Q: What does DFT (PBEsol) give for tetragonal MnCoCuAl [P4mm, #99] (remark: not the ground state)?
A: The volume is 12.0 Å³/atom.

Q: What does DFT (PBEsol) give for monoclinic ScTlSeS [P2/m, #10] ((1+1) SL)?
A: The mean distance from Se to its 3 nearest neighbours is 2.679 Å and the mean distance from S to its 3 nearest neighbours is 2.602 Å.

Task: estimate the DFT (PBEsol) result for hexagonal LiCdB2 [P-6m2, #187] ((3+3) SL).
Answer: volume 12.1 Å³/atom

Q: What does DFT (r2SCAN) give for trigonal RuCoNi [P3m1, #156]?
A: The density of states within about 0.4 eV of the Fermi level is 1.184 states/eV per atom, the spin polarisation near the Fermi level is -25.90 % and the largest spin moment on one atom is 1.959 μB.

Q: What does DFT (PBE) give for HfMoCN [P3m1] (3 + 3 superlattice)?
A: The density of states within about 0.4 eV of the Fermi level is 0.588 states/eV per atom.

Q: What does EAM (force field) give for Fe4CoNiPt2 [Pmmm] (1 + 1 superlattice)?
A: The shear modulus (Hill average) is 41.61 GPa and the Young's modulus (Hill average) is 115.3 GPa.

Q: What does DFT (r2SCAN) give for a sheet of MoSSe (two layers, turned 180°, S over a hollow)?
A: The theoretical band gap is 0.93 eV.

Q: What does HSE06@PBE give for orthorhombic caesium peroxide [Immm, #71]?
A: The theoretical band gap is 3.41 eV.

Task: estimate the HSE06@PBE result for monoclinic Cs4LiAgBi2 [C2/m, #12] ((1+1) SL).
Answer: theoretical band gap 1.13 eV

Q: What does DFT (PBE) give for orthorhombic ordered Cs0.25K0.25Na0.5Au [Pmmm, #47] ((1+1) SL)?
A: The volume is 28.9 Å³/atom.

Task: estimate the PBE+D3(BJ) result for a two-dimensional (2D) nanosheet of niobium(IV) sulfide (2L, θ = 180°, S atop S).
Answer: lattice constant a 3.304 Å, mean distance to the nearest neighbour 2.467 Å, height between the outermost atoms 9.522 Å and spacing of the two layers' centres 6.384 Å

As measured, RbCl (Pm-3m) has a bulk modulus of 18.2 GPa (CsCl structure, high-pressure phase, equation-of-state fit extrapolated to zero pressure, high-pressure X-ray diffraction).
Task: estimate the r²SCAN+D3(BJ) result for CsCl-type rubidium chloride.
Answer: bulk modulus 22 GPa